Simulation summary

Crystal  Symmetry  System  Theory  Remark  Computed Eg^dir [eV]
RbAgH2Br4  I222  (100) surface, 9.2 Å film  GGA-PBEsol  -  2.323
tetragonal strontium telluride (SrTe2)  I4/mcm  (100) slab, 10.4 Å film  N12-SX  -  1.969
orthorhombic C2N2H5Cl  Cmc2_1  2D form, 3 layers  GW (G₀W₀@r²SCAN)  doubtful: the result may have an error that comes from the set-up or the analysis  8.245
In4GaPAs4  Cm  (010) surface, 8.4 Å film  HSE  -  1.626
orthorhombic lead mercury selenide (PbHg4Se5)  Imm2  (100) slab, 4.4 Å film  HISS  -  2.619
In2Ga2PSb3  P3m1  (11-20) surface, 8.7 Å film  r²SCAN+D3(BJ)-ATM  -  1.443
monoclinic hafnium tin platinum selenide (HfSnPtSe6)  Cm  -  HSE06+D3  -  1.790
CsCaSbBr6  P312  (11-20) surface, 11.0 Å film  HSE  -  3.592